Calculated properties

## Sr$_{2}$AuAs in R3m, No. 160
PBEsol on HSE06 bands + spin-orbit coupling results
isotropic average of the electron mobility at room temperature: 100.7 cm² V⁻¹ s⁻¹
μ$_{e}$,ab (300 K): 112.2 cm² V⁻¹ s⁻¹
c-axis electron mobility μ$_{n}$ (300 K): 77.86 cm² V⁻¹ s⁻¹

## NaInS$_{2}$ in C2, No. 5
PBEsol on HSE06 bands + spin-orbit coupling results
isotropic average of the electron mobility at room temperature: 122.2 cm² V⁻¹ s⁻¹

## rock-salt ZnO in Fm-3m, +1.8% shear strain between [110] and [001]
PBEsol on HSE06 bands + spin-orbit coupling results
isotropic average of the electron mobility at room temperature: 414.2 cm² V⁻¹ s⁻¹
lab value: ZnO (P63mc): electron mobility = 190 cm²/(V s) (9e+16 carriers per cm³, 298 K, Hall mobility, n-type, before plasma treatment, van der Pauw)

## zinc-blende GaAs in F-43m, No. 216, +3.6% [111] uniaxial strain
PBEsol on HSE06 bands + spin-orbit coupling results
isotropic average of the electron mobility at room temperature: 10720 cm² V⁻¹ s⁻¹
electron mobility along the stress direction at room temperature: 10570 cm² V⁻¹ s⁻¹
electron mobility μ$_{e}$ at room temperature averaged over directions normal to the stress axis: 10800 cm² V⁻¹ s⁻¹
directionally averaged hole mobility at room temperature: 766.8 cm² V⁻¹ s⁻¹
μ$_{h}$ along the stress axis at room temperature: 211.8 cm² V⁻¹ s⁻¹
average hole mobility perpendicular to the stress at room temperature: 1044 cm² V⁻¹ s⁻¹
lab value: unstrained GaAs (F-43m): hole mobility = 400 cm²/(V s) (bulk); unstrained GaAs (sphalerite, F-43m): electron mobility = 8800 cm²/(V s) (298 K)